Calculated properties

Within TASK, extra H atom at an interstitial site near the amorphous ZrO2/amorphous Al2O3 interface (amorphous ZrO2 layer, 5.8 Å away from interface 2, bonded to 1 oxygen when the charge is +1 and to 2 zirconium when it is -1) (remark: one site in one model; a metastable level in HSE06; the glass itself may hold the carrier; the H stays a proton, with its electrons on the stack's own atoms; its depth differs with its charge; the same calculation in HSE06 missed its lab check) is found to have a defect level (+1/0) above EV of a-ZrO2 of 4.43 eV.